DFT results

| Formula | Symmetry | System | Theory | Remark | Result |
|---|---|---|---|---|---|
| MgLa<sub>2</sub>GeO<sub>6</sub> | P2<sub>1</sub>/c | - | PBEsol | - | theoretical direct band gap 4.46 eV; theoretical band gap with SOC 4.29 eV |
| HgCuAgSiS<sub>4</sub> | Pc | - | r2SCAN+rVV10 | - | theoretical band gap 1.08 eV |
| Bi<sub>10</sub>Te<sub>3</sub> | R-3m | - | r2SCAN+rVV10 | - | mass per unit volume 8.95 g/cc; formation energy ΔE<sub>cp</sub> relative to the most competing phases 9 meV per atom; E<sub>coh</sub> 2.62 eV atom⁻¹; D(E<sub>F</sub>) 0.05 per eV per atom |
| Al2Ge2O7 | C2/c | - | r2SCAN+rVV10 | - | mass per unit volume 4.14 g/cc; formation energy ΔE<sub>cp</sub> relative to the most competing phases 48 meV per atom; E<sub>coh</sub> 5.75 eV atom⁻¹ |
| CoMnP | Pnma | - | r2SCAN | - | average interband ε<sub>2</sub> from 800 to 2500 nm 32.2; average C<sub>abs</sub>/V of a small sphere in water (λ = 700–1350 nm) 3.8 μm² per μm³; average C<sub>abs</sub>/V of a small sphere in water (λ = 400–700 nm) 13.2 μm² per μm³ |
| TiFeCoAl | F-43m | - | GLLB-SC | - | theoretical GLLB-SC direct–fundamental gap difference 0.00 eV |
| InCdPS | R3m | - | perturbation theory (r2SCAN) | - | high-frequency dielectric constant used as input to AMSET 7.4 |
| TiCu5 | P-62m | - | r2SCAN | - | volume 12.2 A^3/atom |
| Sc<sub>3</sub>As<sub>2</sub>S | Immm | - | phonons alone in r2SCAN, at 300 K | - | r2SCAN electron mean free path at 300 K, including any spin-orbit correction 11.5 nm; ρ<sub>ph</sub>(300 K) from r2SCAN with any SOC correction 16.70 μΩ-cm |
| Sn<sub>2</sub>Mg<sub>2</sub>As<sub>3</sub>P | C2 | - | perturbation theory (r2SCAN) | - | high-frequency dielectric constant used as input to AMSET 9.3 |
| Mo<sub>2</sub>Sc | Fd-3m | - | linear response in r2SCAN | - | electron-phonon coupling strength 0.61 |
| Ga4V2O9 | C2/m | temperature: 300, mass of: V, mass: 10.0 | Boltzmann equation in r2SCAN, with V's mass set to 10 | without scattering by spins | orientation-averaged phonon thermal conductivity at 300 K from the Boltzmann transport equation using r²SCAN and a modified mass for one element 13.18 W/m·K; r2SCAN Boltzmann-transport lattice thermal conductivity κ<sub>l</sub> along the best-conducting direction at 300 K after mass substitution on one element 15.94 W/m·K; κ<sub>lat</sub> along the lowest-conductivity axis (T = 300 K, BTE, r²SCAN, mass of one atomic species changed) 11.12 W/m·K; ratio of maximum to minimum directional lattice thermal conductivity at 300 K from the Boltzmann transport equation with r2SCAN and an altered atomic mass for one element 1.43; isotopically pure average lattice thermal conductivity at 300 K (r2SCAN, BTE, one element's mass changed) 13.28 W/m·K; κ<sub>L</sub> along a at 300 K (BTE, r2SCAN, one element's mass modified) 11.53 W/m·K |
| Al<sub>2</sub>InSc<sub>2</sub> | P4/mbm | - | r2SCAN, at 300 K with vibrations | - | phonon-corrected volume V at 300 K from the r2SCAN meta-GGA 20.89 A^3/atom |
| AlGa<sub>3</sub>P<sub>4</sub> | P-43m | gap: G0W0, wavelength: 193, period: 100, width: 30, height: 150 | Meep, on r2SCAN+rVV10 with the gap of G0W0 from r2SCAN | - | wire-grid polarizer extinction ratio at 193 nm 24.7 dB; WGP transmission T (λ = 193 nm) 37 % |
| orthorhombic germanium(II) sulfide | - | - | AMSET (on r2SCAN's bands) | - | μ<sub>n</sub> (photodiode) 138.9 cm²/Vs; hole mobility in the photodiode 30.8 cm²/Vs |
| Nb<sub>7</sub>RaO<sub>9</sub> | P4/mmm | - | r2SCAN | - | enthalpy of formation -2.49 eV atom⁻¹ |
| ZnMg<sub>2</sub>S<sub>3</sub> | Cc | - | TASK | - | theoretical band gap 5.10 eV |
| Pd<sub>2</sub>NiAgO<sub>6</sub> | C2/m | - | r2SCAN | - | bulk modulus B<sub>0</sub> 80 GPa |
| (0001) GaNbZr surface | P6<sub>3</sub>/mmc | - | r2SCAN | - | γ<sub>surf</sub> 2.14 J m⁻² |
| Sn<sub>2</sub>GaPtBa | I4mm | - | r2SCAN | - | volume 25.4 A^3/atom |
| HgMg<sub>3</sub>S<sub>4</sub> | P-43m | - | an independent-particle absorption spectrum (r2SCAN, shifted to HSE06's gap) | - | theoretical offset of the absorption edge above E<sub>g</sub> 0.01 eV |
| AlCu<sub>4</sub>Pr | Cmmm | - | r2SCAN | - | mass per unit volume 7.36 g/cc; formation energy ΔE<sub>cp</sub> relative to the most competing phases -6 meV per atom; D(E<sub>F</sub>) 0.48 per eV per atom |
| NaGe<sub>2</sub>VO<sub>6</sub> | C2/c | - | r2SCAN | - | net magnetization 0.00 Bohr magnetons per atom |
| CaBe2Ge2-type Ni<sub>2</sub>PrAs<sub>2</sub> | - | - | r2SCAN | - | absorption length at 30.4 nm (TDDFT) 26.8 nm; absorption length at 58.4 nm (TDDFT) 12.7 nm; 30.4 nm reflectivity calculated with time-dependent DFT 0.82 %; 58.4 nm reflectivity calculated with time-dependent DFT 5.2 % |